Simulation summary

[r²SCAN+rVV10] Ni-doped m-Hf0.5Zr0.5O2 (P21/c), 6.25 cat% Ni, with 3.12% compensating O vacancies, zero stress, one Hf15Zr15Ni2O62 special quasirandom structure (SQS): mean Bader charge on Ni atoms = 1.30 e, mean Bader charge on Hf atoms = 2.72 e, mean Bader charge on Zr atoms = 2.67 e, mean Bader charge on O atoms = -1.35 e